Computed values

Compound; Symmetry; Case; Functional; Remark; Result
gas-phase reaction AlMeCl2(NCMe) → AlMeCl2 + MeCN; -; NCMe: acetonitrile; a collision-limit estimate on ωB97M-V//PBE0-D3(BJ); not checked against measurements; "log10 of the upper limit to the high-pressure-limit rate constant (s⁻¹) at 200 °C 6.4; log10 of the upper limit to the high-pressure-limit rate constant (s⁻¹) at 300 °C 8.2; log10 of the upper limit to the high-pressure-limit rate constant (s⁻¹) at 400 °C 9.5"
quartz (silica); P3₂21; (Oᵢ + Oᵢ) complex, charge -1, spin 1/2, about C1 symmetry, nucleus: Si with 4 O at 1.61 to 1.62 Å, 2.92 Å from the atom with the most spin; HSE06; -; Voronoi spin population of the atom 0.000 electrons
free pair of neutral barium and mercury atoms; -; lowest electronic state found, classical scattering, repulsive part of the potential, vs. center-of-mass energy; scalar-relativistic ωB97M-V; not checked against measurements; "MTCS at 100 eV 6.09 Å²; MTCS at 300 eV 3.97 Å²; MTCS at 1000 eV 2.33 Å²; MTCS at 3000 eV 1.31 Å²"
C-substituted Pca2₁ Hf₀.₅Zr₀.₅O₂, 6.25% of cation sites; -; no applied stress, one SQS realization with cell contents Hf₁₅Zr₁₅C₂O₆₄; HSE06 on r2SCAN+rVV10 geometries; not checked against measurements; computed VBM–CBM gap (counting any defect levels) 5.35 eV
wurtzite AlN with Be on 8.33% of the cation sites and O on 8.33% of the anion sites; -; stress-free, one quasi-random Al44Be4N44O4 cell; GGA-PBEsol; the same calculation in r2SCAN+rVV10 missed its lab check; "ε∞,⊥ 4.42; high-frequency dielectric constant parallel to the c axis 4.63"
Ru(0001), with a quarter layer of O in hcp hollows (2×2); -; "C atom (in C8H10O2Ru; bonded to 3 H and C; one of 2 alike) of the adsorbed product of the step Ru(dmbd)(CO)3 → Ru(dmbd)(CO)2* + CO* (dmbd = 2,3-dimethylbutadiene), coverage 0.99 per nm²"; r2SCAN ΔSCF on r2SCAN+rVV10 geometries; "not checked against measurements; the product may have lower forms"; "core-level C 1s binding-energy shift (relative to C bonded to 3 H and C in gaseous Ru(dmbd)(CO)3, after adding the adsorbate-free surface's work function) -1.32 eV; initial-state part of the C 1s shift (relative to C bonded to 3 H and C in gaseous Ru(dmbd)(CO)3, after adding the adsorbate-free surface's work function) 0.31 eV; final-state (screening) part of the C 1s shift (relative to C bonded to 3 H and C in gaseous Ru(dmbd)(CO)3, after adding the adsorbate-free surface's work function) -1.63 eV"
Hf vacancy on the Hf/Si-terminated (110) surface of FeB-type HfSi; -; surface reconstruction not considered; r²SCAN; "not checked against measurements; a lower path may exist; another, rearranged cut of this plane is lower; this ideal face wouldn't be stable in equilibrium"; "hTST prefactor for jumps across [001] 36 THz; magnitude of the imaginary frequency at the saddle point, across [001] 1.9 THz"
polar orthorhombic (Pca21) Hf0.5Zr0.5O2 with Ce on 6.25% of the cation sites; -; (001) film at +2% biaxial strain, one quasi-random Hf15Zr15Ce2O64 cell, uniform polarization reversal with oxygen crossing the cation planes, through Pbcm; HSE06 on r2SCAN+rVV10 geometries; -; computed VBM–CBM gap (at the transition state) 3.60 eV
ZnInGaO₄ (indium gallium zinc oxide); R3m; Ca_Ga center, modeled as ordered, 1 x 10^20 defects per cm^3 of charge -1, ignoring phonon scattering by free carriers, mean over all directions; PBEsol (partly with r2SCAN force constants) + T-matrix and Boltzmann transport; "the same calculation in r2SCAN missed its lab check on dopants that give free carriers; the defect's scattering is probably a little low; the real, disordered material conducts heat much less well"; κL (300 K, defect IFC perturbation only) 20.5 W/m-K
wurtzite aluminum nitride; P6₃mc; Si_Al center, charge state 0, total spin 1/2, point group approx. Cs; r2SCAN on HSE06 geometries; this charge is never the stable one; "spin population summed over all Al atoms 0.38 electrons; spin population summed over all N atoms 0.40 electrons; spin population summed over all Si atoms 0.23 electrons"
zincite (zinc oxide); -; Rh_Zn center, net magnetization 2 μB (q = +1), 3 μB (q = 0); HSE06; "a lower electronic state was found; one vibration describes it poorly; from an extrapolated curve; such barriers missed their lab check, and real ones can be far lower"; "Marcus barrier for electron capture in charge state +1 0.05 eV; classical activation energy for hole capture at charge 0, from the CC diagram 0.03 eV; Marcus hole-capture barrier, q = 0 0.01 eV"
anatase TiO2 with 2 Ga for Ti and 1 Mo for Ti in 8 formula units; -; lowest arrangement found, stress-free, space group Cm; r2SCAN+rVV10; not checked against measurements; greatest distance of any O atom from its ideal site 0.07 Å
amorphous indium gallium zinc oxide with an atomic ratio of In:Ga:Zn = 1:3:2; -; "Zn atom (bonded to 4 O; 3.58 Å from the defect) at an O vacancy (charge +2; the missing O was bonded to 2 In, 1 Ga and 1 Zn; nearest metals In at 2.1 Å, Ga at 2.2 Å, Zn at 2.5 Å, Zn at 3.6 Å and In at 3.6 Å)"; HSE06 on r2SCAN geometries; "such values missed their lab check; a learned potential made the glass"; nuclear quadrupole coupling constant C_Q of ⁶⁷Zn 23.7 MHz
the gas-phase dissociative electron attachment e⁻ + W(NtBu)(NMe2) → W(NtBu) + NMe2⁻; -; -; B2GP-PLYP-D3(BJ)//ωB97X-D3(BJ); "not checked against measurements; a ground state's spin is unsure; spin-contaminated"; 0 K thermochemical threshold energy 3.05 eV
SiH₂I₂/a-Al₂O₃ with 7.2 surface OH groups per nm²; -; adsorbed as the whole molecule, 0.90 per square nanometre; r2SCAN+rVV10; "partly dissociated, with a bond stretched by over 18%; one small patch, and a learned potential made the glass; the surface is metastable, as it has a lower form; a bond of the surface opens"; "shortest Si(adsorbate)-O(surface) bond length 1.80 Å; shortest O-H···I hydrogen bond length, from surface H to acceptor I 2.51 Å; largest change in I-Si bond length on adsorption 0.565 Å; largest change in Si-H bond length on adsorption -0.008 Å"
gas-phase reaction SeCl(OSiMe3) → SeCl + OSiMe3; -; -; a collision-limit estimate on PBE0-D3(BJ); not checked against measurements; "log10 of the upper limit to the high-pressure-limit rate constant (s⁻¹) at 200 °C -11.3; log10 of the upper limit to the high-pressure-limit rate constant (s⁻¹) at 300 °C -6.1; log10 of the upper limit to the high-pressure-limit rate constant (s⁻¹) at 400 °C -2.5"